Computed values

SrIn2Se4 [I422, No. 97] | hybrid DFT (HSE06) | calculated direct band gap: 2.70 eV | calculated energy gap including spin-orbit interaction: 2.58 eV
NiPt2Cu5 [Pbam, No. 55] | DFT (r2SCAN) | D(E_F) with spin-orbit interaction: 0.52 per eV per atom | binding energy per atom relative to free atoms (SOC included): 4.40 eV atom⁻¹
C9H11NO5S [P2_1, No. 4] | r2SCAN+rVV10 | average volume of carbon atoms by Bader partitioning: 10.0 Å3 | average volume of hydrogen atoms by Bader partitioning: 4.8 Å3 | average volume of oxygen atoms by Bader partitioning: 17.3 Å3 | average volume of nitrogen atoms by Bader partitioning: 12.3 Å3 | average volume of sulfur atoms by Bader partitioning: 5.2 Å3
Ba2Cu5Ga4 [Fmmm, No. 69] | DFT (r2SCAN) | CIELAB lightness L*: 80 | a* value: 1 | CIE b*: 4 | CIE 1976 a,b chroma: 4
V2IrPd [P4/mmm, No. 123] | DFT (r2SCAN) | net magnetic moment μ: 0.00 μ_B/atom
Y6InAs2Se3 [C2/m] | r2SCAN+rVV10 | absorption cross section per unit volume of a small sphere in water from 400 to 700 nm: 18 μm²/μm³ | absorption cross section per unit volume of a small sphere in water from 700 to 1350 nm: 11 μm²/μm³
potassium pyruvate (C3H3KO3) [P2_1/c, No. 14] | r2SCAN+rVV10 | m*_e (∥ layers): 2.8 mₑ | density of states effective mass for electrons: 4.9 mₑ | effective density of states in the conduction band at room temperature: 2.7e+20 cm⁻³ | energy separation to the next conduction band: 0.00 eV | hole mass: 15 mₑ | effective hole mass in the layer plane: 13 mₑ
barium tetragermanate-type BaSi4O9 [P321, No. 150] | DFT (r2SCAN) | Ba 5p orbital occupancy per atom: 5.9 | VBM-referenced center of mass of the occupied Ba 5p partial DOS: -10.46 eV | Si 3p orbital occupancy per atom: 0.9 | VBM-referenced center of mass of the occupied Si 3p partial DOS: -5.04 eV | O 2p orbital occupancy per atom: 5.2 | VBM-referenced center of mass of the occupied O 2p partial DOS: -3.03 eV
SrCuThSe4 [P2_1/m, No. 11] | r2SCAN+rVV10 | nearest-neighbour bond length d(Cu–Se): 2.36 Å | nearest-neighbour bond length d(Th–Se): 2.89 Å | nearest-neighbour bond length d(Sr–Se): 3.06 Å
C13H13AgN4O3S [P-1, No. 2] | r2SCAN+rVV10 | compression modulus: 18 GPa
K2ZrNb6Cl18 [R-3, No. 148] | hybrid DFT (HSE06) | calculated direct band gap: 0.79 eV
Fe2Ni3Pt3 [Pmmm, No. 47] | DFT (r2SCAN) | resistivity–mean free path product along the worst axis: 12.2 ×10⁻¹⁶ Ω m² | spin polarization of the current: 64 %